DFT results

With r²SCAN shifted to the HSE06 gap, we obtain for TaCaSbO6 [P-31c] a long-wavelength refractive index of 1.91, a high-frequency dielectric constant ε∞ of 3.64, a refractive index at 589 nm of 1.94, a birefringence in the long-wavelength limit of 0.122, an optical birefringence at 589 nm of 0.132 and a Vd of 37.

Calculations on Sc6C2O2N [C2/m] with DFT-r2SCAN (remark: metallic, and in good metals electrons carry most of the heat) yield an electronic thermal conductivity at 300 K from the Wiedemann–Franz law (PBEsol) of 38 W/m-K, a Pugh ratio (K/G) of 1.35, a longitudinal sound velocity vL of 8.77 km s⁻¹, a transverse elastic wave velocity vt of 5.35 km s⁻¹, a Debye sound velocity vD of 5.91 km s⁻¹, a characteristic Debye temperature Θ of 748 K and an amorphous limit of the lattice thermal conductivity of 2.0 W/m-K.

Calculations on InScCu2O4 [P-3m1] with DFT-r2SCAN yield an avg. Bader vol. (Cu) of 16.8 Å^3, an avg. Bader vol. (Sc) of 8.6 Å^3, an avg. Bader vol. (In) of 11.5 Å^3 and an avg. Bader vol. (O) of 13.0 Å^3.

Calculations on TaHf2Sc3N6 [C2/m] with DFT-r2SCAN yield a L* of 90, a color coordinate a* of -12, a CIELAB yellow-blue coordinate b* of 56 and a CIELAB chroma of 57.

With DFT-r2SCAN, we obtain for ZnPtIrCa2 [Imm2] a ⟨q_Bader⟩(Ca) of 1.36 e, a ⟨q_Bader⟩(Ir) of -1.43 e, a ⟨q_Bader⟩(Pt) of -1.39 e and a ⟨q_Bader⟩(Zn) of 0.10 e.

With DFT-r2SCAN, we obtain for SnNb14Ta [P4/mmm] a theoretical band gap of 0.00 eV.

With DFT-HSE06, we obtain for Cu6GeNbS8 [P63mc] a theoretical band gap of 0.00 eV.

With r²SCAN+U, we obtain for BaLaTi2O6 [P4/mmm] a K0 of 184 GPa.